Calculations on (101̄6)/(101̄6) symmetric tilt interface with common [12̄10] axis between two grains of hcp Hf with RPBE (remark: not checked against measurements) yield a work of separation of the interface of 2.64 J m-2.